Calculated properties

Task: estimate the MACE-MPA-0 (machine-learned potential) result for the LiCdO₂(112̄0) surface in R3̄m (6.4-Å-thick slab).
Answer: E_surf 0.8 J m⁻²

Task: estimate the r2SCAN result for the (001) surface of PdSn4 in Ccce (12.8 Å film) (remark: doubtful: it includes the strain energy of another functional's geometry).
Answer: E_surf 0.7 J m⁻²

Q: What does SevenNet-0+D3(BJ) (machine-learned potential) give for the zinc-blende MgSe(110) surface in F4̄3m (8.4-Å-thick slab)?
A: The E_surf is 0.7 J m⁻².

Experiment gives VC (Fm-3m) a mean surface energy of 1.35 J/m².
Q: What does WC give for the (001) surface of rock-salt VC in Fm-3m (4.1 Å film) (remark: doubtful: it includes the strain energy of another functional's geometry)?
A: The E_surf is 1.7 J m⁻².

Task: estimate the PBEsol result for the Si₂CGe(100) surface in Pmn2₁ (8.4-Å-thick slab) (remark: doubtful: it includes the strain energy of another functional's geometry).
Answer: E_surf 0.8 J m⁻²

Task: estimate the EAM (force field) result for the PtCu₂Al₂(001) surface in C2/m (17.8-Å-thick slab).
Answer: E_surf 1.7 J m⁻²

Q: What does PBEsol give for the CdZrN₂(101̄0) surface in R3̄m (5.7-Å-thick slab)?
A: The E_surf is 2.0 J m⁻².

Q: What does PBE give for the HfPtSi(110) surface in F4̄3m (8.6-Å-thick slab)?
A: The E_surf is 2.0 J m⁻².

Q: What does PBEsol give for the (100) surface of Cu3Se2 in P-421m (12.5 Å film)?
A: The E_surf is 1.1 J m⁻².

Q: What does PBE give for the HfMoSi(001) surface in Pnma (12.3-Å-thick slab)?
A: The E_surf is 2.4 J m⁻².

Q: What does PBEsol give for the MgCu₃(112̄0) surface in R3̄m (5.4-Å-thick slab)?
A: The E_surf is 1.1 J m⁻².

Q: What does PBE give for a (001)-oriented surface of cuprostibite (Cu₂Sb) (6.2-Å-thick slab)?
A: The E_surf is 0.4 J m⁻².

Task: estimate the PBEsol result for the RuGe(110) surface in Pm3̄m (17.0-Å-thick slab).
Answer: E_surf 1.5 J m⁻²

Task: estimate the SevenNet-0 (machine-learned potential) result for the HfNbC₂(112̄0) surface in R3̄m (6.4-Å-thick slab).
Answer: E_surf 2.9 J m⁻²

Q: What does MACE-MPA-0 (machine-learned potential) give for the Ga₃AlIn₂N₆(101̄0) surface in P31m (14.8-Å-thick slab)?
A: The E_surf is 1.4 J m⁻².

Q: What does PBEsol give for the 211 MAX phase V₂AlC(101̄0) surface (7.5-Å-thick slab)?
A: The E_surf is 3.4 J m⁻².